We ran r2SCAN on La₃Ir₂Cu₂Si₄ in Immm and found that its density of states at the Fermi level with spin-orbit coupling is 0.55 per eV per atom and its binding energy per atom relative to free atoms (SOC included) is 5.49 eV atom⁻¹. When HfPd₂Au in P4/mmm is calculated with r2SCAN, the density of states at the Fermi level with spin-orbit coupling is 0.32 per eV per atom. We ran r2SCAN on AgAu₅Zn in P4/mmm and found that its density of states at the Fermi level with spin-orbit coupling is 0.30 per eV per atom. When HfTaRu₂ in P4/mmm is calculated with r2SCAN, the density of states at the Fermi level with spin-orbit coupling is 0.67 per eV per atom and the binding energy per atom relative to free atoms (SOC included) is 7.04 eV atom⁻¹. We ran r2SCAN on VAu₈Al₂ in Cm and found that its density of states at the Fermi level with spin-orbit coupling is 0.35 per eV per atom. When Ba₆Ag₅Bi in Immm is calculated with r2SCAN, the density of states at the Fermi level with spin-orbit coupling is 0.80 per eV per atom. We ran r2SCAN on Sc₂BiS in R3̄m and found that its density of states at the Fermi level with spin-orbit coupling is 0.54 per eV per atom. We ran r2SCAN+rVV10 on EuPb₂Bi in P4/mmm and found that its density of states at the Fermi level with spin-orbit coupling is 0.67 per eV per atom. We ran r2SCAN+rVV10 on Tl₂AgNp₂Se₆ in P1̄ and found that its density of states at the Fermi level with spin-orbit coupling is 0.67 per eV per atom. We ran r2SCAN on Ti₁₀Sn₇ in P3̄1m and found that its density of states at the Fermi level with spin-orbit coupling is 0.62 per eV per atom. When Ta₄GeC₂P in P6̄m2 is calculated with r2SCAN, the density of states at the Fermi level with spin-orbit coupling is 0.25 per eV per atom. We ran r2SCAN on Ni3Sb in Pmmn and found that its density of states at the Fermi level with spin-orbit coupling is 0.70 per eV per atom. When Cu₁₄AuSn in Amm2 is calculated with r2SCAN, the density of states at the Fermi level with spin-orbit coupling is 0.33 per eV per atom. We ran r2SCAN on Rh₅SnSi in P4/mmm and found that its density of states at the Fermi level with spin-orbit coupling is 0.74 per eV per atom. We ran r2SCAN on RhPt3Al2 in Pmc21 and found that its density of states at the Fermi level with spin-orbit coupling is 0.42 per eV per atom and its binding energy per atom relative to free atoms (SOC included) is 5.49 eV atom⁻¹. When HfZr₃Ir₂ in Pmc2₁ is calculated with r2SCAN, the density of states at the Fermi level with spin-orbit coupling is 0.68 per eV per atom and the binding energy per atom relative to free atoms (SOC included) is 6.70 eV atom⁻¹. When Cu₃Au₃Ga₂ in R32 is calculated with r2SCAN, the density of states at the Fermi level with spin-orbit coupling is 0.25 per eV per atom. When V₂W₆Mo in P3̄m1 is calculated with r2SCAN, the density of states at the Fermi level with spin-orbit coupling is 0.38 per eV per atom. When Ti₆SnBi in Amm2 is calculated with r2SCAN, the density of states at the Fermi level with spin-orbit coupling is 0.57 per eV per atom. We ran r2SCAN on SrAg₂Sn₂ in P4/nmm and found that its density of states at the Fermi level with spin-orbit coupling is 0.39 per eV per atom. When Ca₆Au₅Zn in Immm is calculated with r2SCAN, the density of states at the Fermi level with spin-orbit coupling is 0.61 per eV per atom. When EuScSb in I4/mmm is calculated with r2SCAN+rVV10, the density of states at the Fermi level with spin-orbit coupling is 0.89 per eV per atom. We ran r2SCAN on BaMg₂Tl₂ in I4/mmm and found that its density of states at the Fermi level with spin-orbit coupling is 0.49 per eV per atom. We ran r2SCAN on VNi₁₄Pt in P4/mmm and found that its density of states at the Fermi level with spin-orbit coupling is 1.38 per eV per atom and its binding energy per atom relative to free atoms (SOC included) is 4.64 eV atom⁻¹.